First-principles data

[rev-vdW-DF2] the reaction Cu(dmap)2* → Cu(CH3N(CH3)CH2C(CH3)O)(dmap)* + H* on Al-terminated θ-CuAl2(001) precovered with 16.4 H per nm², 1.83 nm² cell, dmap: 1-dimethylamino-2-propoxide (remark: the saddle has no imaginary mode on a rigid slab; the surface itself rearranges; the layer rearranges into a higher form than its reference, and a lower one may exist; may include a further rebuilding of the surface): r(C···H) of the scissile bond in the transition structure = 2.74 angstrom, ΔZPE‡ (forward) = -0.20 eV
[rev-vdW-DF2] reaction Co(iPr-amd)2* → Co(CH3CH(CH2)NC(CH3)NCH(CH3)CH3)(iPr-amd)* + H* on Co/Si-terminated CoSi(100) precovered with 10.2 H per nm², 1.56 nm² cell, iPr-amd: N,N'-diisopropylacetamidinate: r(C···H) of the scissile bond in the transition structure = 1.65 angstrom, magnitude of the imaginary frequency at the transition state in the rigid-slab approximation = 686 cm-1, Bader charge on the adsorbate in the transition state (net) = -1.36 e, ΔZPE‡ (forward) = -0.14 eV
[rev-vdW-DF2] surface reaction CH₃NC(CH₃)NCH₂_ads → CH₃NC(CH₃)NCH_ads + H_ads on RuAl(110), Al/Ru termination: r(C···H) of the scissile bond in the transition structure = 1.47 angstrom, magnitude of the imaginary frequency at the transition state in the rigid-slab approximation = 727 cm-1, Bader charge on the adsorbate in the transition state (net) = -0.93 e, ΔZPE‡ (forward) = -0.09 eV
[rev-vdW-DF2] cyclo[CCH₂CH₂CHCCHCH₂CH]_ad + O_ad → cyclo[CCHCH₂CHCCHCH₂CH]_ad + OH_ad on the (111) surface of Pt: r(C···H) of the scissile bond in the transition structure = 1.41 angstrom, H-O bond length in the transition state (forming bond) = 1.18 angstrom, magnitude of the imaginary frequency at the transition state in the rigid-slab approximation = 1228 cm-1, Bader charge on the adsorbate in the transition state (net) = -0.52 e, ΔZPE‡ (forward) = -0.17 eV